transition-state theory on HSE06-D3(BJ)//r2SCAN+rVV10 gives the etch step (*Ge)(*GeF)(*Si)SiF + HF(g) → (*Ge)(*Si)SiF2 + *GeHF (HF breaking the Si-Ge dimer bond) on (100)-(2×1) Si₀.₅Ge₀.₅ with one F on each dimer atom (at a site where one Si atom starts bonded to F at 1.59, Si at 2.36, Ge at 2.39, Ge at 2.47 Å, 1.22 nm² cell) (remark: r2SCAN+rVV10 missed its lab check on barriers; one random arrangement of the alloy) a log10 of the rate per empty site in s⁻¹ for gas-phase reactant at 1 Torr crossing the barrier at 25 °C of -13.7, a log10 of the rate per empty site in s⁻¹ for gas-phase reactant at 1 Torr crossing the barrier at 250 °C of -6.5, a log10 of the rate per empty site in s⁻¹ for gas-phase reactant at 1 Torr crossing the barrier at 600 °C of -2.6, a log10 of the unimolecular rate constant in s⁻¹ at 25 °C, adsorbed state to transition state of -9.3, a log10 of the unimolecular rate constant in s⁻¹ at 250 °C, adsorbed state to transition state of 0.2 and a log10 of the unimolecular rate constant in s⁻¹ at 600 °C, adsorbed state to transition state of 5.2.
RPBE-D3//r2SCAN+rVV10 predicts that Hf(NMe2)4 adsorbed on chlorinated rutile TiO2(110), with 2.6 terminal Cl and 2.6 bridging Cl per nm² (coverage 0.87 per nm², reacted: its Hf on 2 Cl and 1 O, rearranged, and in the adsorbate 1 Hf-N bond opened and 1 N-N bond formed) (remark: not checked against measurements; electrons probably enter the slab's conduction band, so it's sensitive to the cell and method; depends on the slab's thickness; other products may be lower) has a reactive adsorption energy from the gas (negative if exothermic) of -1.79 eV.
r2SCAN+rVV10 gives the reaction Si-H + HF → Si-F + H2 of one molecule with one Si-H bond in a-SiC:H (42 at.% H, Si₄₀C₄₄H₆₀) (at one 1.49 Å bond picked for a low transition state, with the attacked Si bonded to H at 1.49, C at 1.85, C at 1.93 and C at 1.97 Å, and the leaving H to 1 Si) (remark: this method missed its lab check on reaction energies; the glass is a bond-switching model) an overall reaction energy from the separated molecule and glass to the reacted glass and gaseous by-product (negative if exothermic) of -1.43 eV.
rev-vdW-DF2 predicts that the reaction Al(N(CH3)2)2(EtCp)* → Al(N(CH3)2)2* + (EtCp)* on Al/Ir-terminated IrAl(110) has a dTS(Al-C), breaking bond of 3.07 Å, a magnitude of the imaginary frequency at the transition state in the rigid-slab approximation of 133 cm⁻¹, a net QTAIM charge on the adsorbate in the transition state of 0.17 e and a ΔZPE‡ (forward) of -0.06 eV.